{"compound": "SrLaI5", "space_group": "C2/c, No. 15", "method": "r2SCAN", "average distance from Sr to its 10 nearest neighbors [Å]": 3.730}
{"compound": "ordered Sr0.75Ca0.25Sb2", "space_group": "Cm, No. 8", "method": "PBEsol", "average distance from Sr to its 10 nearest neighbors [Å]": 3.438, "average distance from Ca to its 10 nearest neighbors [Å]": 3.393}